DFT results

rev-vdW-DF2 predicts that SiH3SiH2 adsorbed on the Ru (0001) facet (remark: an adsorbate has partly split; some starts fell apart, so it may be short-lived) has a shortest Si-Ru distance (adsorbate Si, surface Ru) of 2.33 Å, a shortest H-Ru distance (adsorbate H, surface Ru) of 1.68 Å, a longest Si–H bond in the adsorbed species of 1.89 Å and an internal Si-Si bond length of the adsorbate of 2.92 Å.